- gallium mononitride, Ca_Ga-Fe_Ga, charge -1, spin 5/2, about Cs symmetry, nucleus: N with 1 Fe at 1.89 Å, 2 Ga at 1.89 to 1.90 Å and 1 Ca at 2.23 Å, 1.89 Å from the atom with the most spin: HSE06 hybrid DFT isotropic ¹⁴N hyperfine coupling a 6.24 MHz, axial ¹⁴N hyperfine coupling b (A∥ = a + 2b) -0.90 MHz, quadrupole coupling eQVzz/h of ¹⁴N -1.90 MHz, field-gradient asymmetry η 0.54, net spin on the atom (in its Voronoi cell) 0.244 electrons, net s spin on the atom (in its PAW sphere) 0.013 electrons